Computed values

1,3-CHD_ads → cyclo[CH2CHCHCHCHCH]_ads + H_ads on the (0001) facet of Ru, chd: 1,3-cyclohexadiene by rev-vdW-DF2 (remark: not checked against measurements) => reaction energy relative to isolated adsorbed species, without coadsorbate interactions -0.78 eV
H-transfer step from adsorbed CH3C(O)O to the Rh(211) surface, CH3C(O)O* → CH2C(O)O* + H* by optB88-vdW//rev-vdW-DF2 (remark: not checked against measurements) => reaction energy relative to isolated adsorbed species, without coadsorbate interactions 0.35 eV
the reaction CHNH* → CNH* + H* on Ni/Si-terminated NiSi(111) by optB88-vdW//rev-vdW-DF2 (remark: not checked against measurements) => reaction energy relative to isolated adsorbed species, without coadsorbate interactions 0.40 eV
H-transfer step from adsorbed AlH2Cl to the Cu(111) surface, AlH2Cl* → AlHCl* + H* by optB88-vdW//rev-vdW-DF2 (remark: this method puts whole depositions too far uphill) => reaction energy relative to isolated adsorbed species, without coadsorbate interactions -0.07 eV
amorphous TiO2 surface with an OH density of 4.1 nm⁻², reaction O-H* + MoCl5 → O-MoCl4* + HCl at a full inhibitor layer of butanethiol (bound by BuSH + OH* → C4H9S* + H2O; 2.7 per nm²), less one molecule per cell,, 1.46 nm² supercell by r2SCAN+rVV10 (remark: not checked against measurements; one patch of a glass that a learned potential made; other bonds change too; the separated products may be too high) => ΔE_r for non-interacting reactants going to non-interacting products -1.22 eV
methylated amorphous SiO2 as a model for SiOCH, with 2.8 Si–CH3 nm⁻² and 1.4 OH nm⁻², reaction O-H* + SiMe2(nBu)(NMe2) → O-SiMe2(nBu)* + HNMe2 (SiMe2(nBu)(NMe2) = butyl(dimethylamino)dimethylsilane), 1.45 nm² supercell by ωB97M-V//r2SCAN+rVV10 (remark: not checked against measurements; one patch of a glass that a learned potential made; the slab may have a lower form) => reaction energy from the separated reactants to the adsorbed products -1.63 eV, ΔE_r for non-interacting reactants going to non-interacting products -1.35 eV, energy of desorption of the volatile product 0.28 eV
O-transfer step from adsorbed CH3C(O)CHC(CH2)O to the Mo(321) surface, CH3C(O)CHC(CH2)O* → CH3CCHC(CH2)O* + O* by rev-vdW-DF2 (remark: not checked against measurements) => reaction energy relative to isolated adsorbed species, without coadsorbate interactions -1.26 eV
C2H4* dissociation to 2 CH2* on the Si termination of CoSi2(111) by RPBE//rev-vdW-DF2 (remark: not checked against measurements) => reaction energy relative to isolated adsorbed species, without coadsorbate interactions 0.03 eV
transfer of one hydrogen atom from adsorbed CHNH to the Mo/N-terminated β-Mo2N(001) surface to leave adsorbed HCN by optB88-vdW//rev-vdW-DF2 (remark: not checked against measurements) => reaction energy relative to isolated adsorbed species, without coadsorbate interactions 0.07 eV
SiH3OC(CH3)(CHC(CH3)(O))_ads → acac_ads + SiH3_ads on PtSi(011) (Si termination, b < a < c), acac: acetylacetonate by rev-vdW-DF2 (remark: not checked against measurements; a lower, chelated state may have been missed) => reaction energy relative to isolated adsorbed species, without coadsorbate interactions -0.15 eV
the reaction WF2* → WF* + F* on Si-terminated tetragonal WSi2(112) by RPBE//rev-vdW-DF2 (remark: this method puts whole depositions too far uphill) => reaction energy relative to isolated adsorbed species, without coadsorbate interactions -1.38 eV
dissociation of adsorbed cyclo[C(CH2CH3)(SiI2)CHCHCHCH] into adsorbed EtCp and SiI2 on the Ru/Si-terminated (110) surface of CsCl-type RuSi by rev-vdW-DF2 (remark: not checked against measurements) => reaction energy relative to isolated adsorbed species, without coadsorbate interactions 0.15 eV
the reaction Al(acac)(CH3)2* → Al(CH3)2* + acac* on Al-terminated RuAl(100), acac: acetylacetonate by RPBE//rev-vdW-DF2 (remark: this method puts whole depositions too far uphill) => reaction energy relative to isolated adsorbed species, without coadsorbate interactions 1.30 eV
amorphous Al2O3 surface with an OH density of 7.2 nm⁻², reaction O-H* + MoOCl4 → O-MoOCl3* + HCl at a full inhibitor layer of acetylacetone (enol) (bound by Hacac + OH* → C5H7O2* + H2O; 3.6 per nm²), less one molecule per cell,, 1.11 nm² supercell by optB88-vdW//r2SCAN+rVV10 (remark: not checked against measurements; one patch of a glass that a learned potential made; the slab has a lower form) => reaction energy from the separated reactants to the adsorbed products -1.10 eV, ΔE_r for non-interacting reactants going to non-interacting products -0.72 eV
SiH3Cl* → SiH3* + Cl* step on the Si-terminated RhSi(011) slab (MnP prototype, axes b < a < c) by optB88-vdW//rev-vdW-DF2 (remark: not checked against measurements) => reaction energy relative to isolated adsorbed species, without coadsorbate interactions -1.12 eV
amorphous HfO2 surface with an OH density of 6.7 nm⁻², reaction [C4H9S]* + HfCp(NMe2)3 → NMe2* + [C4H9S]Hf(C5H5)(NMe2)2 (HfCp(NMe2)3 = (cyclopentadienyl)tris(dimethylamido)hafnium) at a full inhibitor layer of butanethiol (bound by BuSH + OH* → C4H9S* + H2O; 3.3 per nm²), less one molecule per cell,, 1.19 nm² supercell by HSE06-D3(BJ)//r2SCAN+rVV10 (remark: not checked against measurements; one patch of a glass that a learned potential made; the separated products may be too high) => ΔE_r for non-interacting reactants going to non-interacting products 1.60 eV
clean Co(0001), reaction MoCl5 → MoCl4* + Cl* at a full inhibitor layer of (dimethylamino)trimethylsilane (bound by SiMe3(NMe2) → SiC5H14N* + ½ H2; 2.0 per nm²), 1.47 nm² supercell by r2SCAN+rVV10 (remark: not checked against measurements; the inhibitors move aside, over an unknown barrier) => reaction energy from the separated reactants to the adsorbed products -4.31 eV
amorphous Si3N4 film surface with NH2 and NH site densities of 4.3 and 4.3 nm⁻², respectively, reaction N-H* + SiH3(nBu) → N-SiH2(nBu)* + H2 (SiH3(nBu) = butylsilane), 1.16 nm² supercell by optB88-vdW//r2SCAN+rVV10 (remark: not checked against measurements; its edge-sharing tetrahedra may be unusually reactive; one patch of a glass that a learned potential made; the slab has a lower form) => reaction energy from the separated reactants to the adsorbed products -1.10 eV, ΔE_r for non-interacting reactants going to non-interacting products -1.02 eV, energy of desorption of the volatile product 0.08 eV
H-terminated Si(111) (one H per surface Si atom), etch step (*Si)3Si• + F2(g) → (*Si)3SiF + F(g) (the dangling bond taking F from F2), 1.15 nm² surface cell by RPBE//r2SCAN+rVV10 (remark: not checked against measurements; other bonds change too) => ΣE(isolated products) − ΣE(isolated reactants) -3.64 eV, E(adsorbed products) − E(separated reactants) -6.61 eV, E_des of the gaseous product 2.96 eV
step in which adsorbed HCOOH and adsorbed F react to give adsorbed HCOO and adsorbed HF on Ir(211) by RPBE//rev-vdW-DF2 (remark: not checked against measurements) => reaction energy relative to isolated adsorbed species, without coadsorbate interactions -0.40 eV
the reaction Al(dmap)Cl* → AlCl* + dmap* on Al-terminated θ-CuAl2(001), dmap: 1-dimethylamino-2-propoxide by optB88-vdW//rev-vdW-DF2 (remark: this method puts whole depositions too far uphill) => reaction energy relative to isolated adsorbed species, without coadsorbate interactions 0.48 eV
reaction H2* + Br* → HBr* + H* on Si/Ti-terminated C54-TiSi2(131) (axes a < b < c) by r2SCAN+rVV10//rev-vdW-DF2 (remark: not checked against measurements) => reaction energy relative to isolated adsorbed species, without coadsorbate interactions 2.12 eV
reaction Ti(NH2)CpCl* → TiCpCl* + NH2* on N/Ti-terminated TiN(100) by r2SCAN+rVV10//rev-vdW-DF2 (remark: this method puts whole depositions too far uphill) => reaction energy relative to isolated adsorbed species, without coadsorbate interactions 1.11 eV
amorphous SiO2 with one OH group per six Si atoms (Si36O75H6 model), reaction Si-O + HCl → Si-Cl + H-O of one molecule with one Si-O bond, single 1.64 Å bond picked for low TS energy, attacked Si 4-fold coordinated by O, leaving O 2-fold coordinated by Si, bond angle at that O 125° by PBE0-D3(BJ) on r2SCAN+rVV10 geometries (remark: the same calculation in r2SCAN+rVV10 missed its lab check on reaction energies; the glass is a bond-switching model) => reaction energy ΔE referenced to the isolated molecule and the bare glass, negative if favorable 0.16 eV
Cu2O(100) with 5.6 bridging OH per nm² (a model of copper's native oxide), reaction Ru(C6H6)(chd) → Ru(C6H6)* + chd (Ru(C6H6)(chd) = (benzene)(1,3-cyclohexadiene)ruthenium), 1.43 nm² cell by optB88-vdW//r2SCAN+rVV10 (remark: not checked against measurements) => ΔE_r for non-interacting reactants going to non-interacting products 1.50 eV
loss of one F atom from adsorbed SiF2I2 to the surface, forming SiFI2* and F*, on Si-terminated MoSi2(112) in the tetragonal phase by r2SCAN+rVV10//rev-vdW-DF2 (remark: not checked against measurements) => reaction energy relative to isolated adsorbed species, without coadsorbate interactions -1.43 eV
Al(N(CH3)2)Cl* → AlCl* + N(CH3)2* on the Al/Sc-terminated Al3Sc(111) surface by optB88-vdW//rev-vdW-DF2 (remark: this method puts whole depositions too far uphill) => reaction energy relative to isolated adsorbed species, without coadsorbate interactions 0.40 eV
the reaction SiH2I* → SiH2* + I* on Ni-terminated δ-Ni2Si(100) (axes b < a < c) by rev-vdW-DF2 (remark: not checked against measurements; a pose with a barely broken bond is lower) => reaction energy relative to isolated adsorbed species, without coadsorbate interactions -0.23 eV
the reaction SiCl3I* → SiCl3* + I* on Si-terminated Mo3Si(110) by RPBE//rev-vdW-DF2 (remark: not checked against measurements; an adsorbed state has a lower form, perhaps behind a barrier) => reaction energy relative to isolated adsorbed species, without coadsorbate interactions -1.18 eV
H-transfer step from adsorbed BHCl to the Ni(111) surface, BHCl* → BCl* + H* by r2SCAN+rVV10//rev-vdW-DF2 (remark: not checked against measurements) => reaction energy relative to isolated adsorbed species, without coadsorbate interactions -0.35 eV
reaction TaCp(CO)* → Ta(Cp)* + CO* on Si-terminated TaSi2(10-12) by r2SCAN+rVV10//rev-vdW-DF2 (remark: this method puts whole depositions too far uphill; the surface itself rearranges) => reaction energy relative to isolated adsorbed species, without coadsorbate interactions -0.12 eV
reaction Ni(cyclo[C(CHCH3)CHCHCHCH])(EtCp)* → Ni(EtCp)* + cyclo[C(CHCH3)CHCHCHCH]* on Si-terminated NiSi2(111) by optB88-vdW//rev-vdW-DF2 (remark: this method puts whole depositions too far uphill) => reaction energy relative to isolated adsorbed species, without coadsorbate interactions -1.84 eV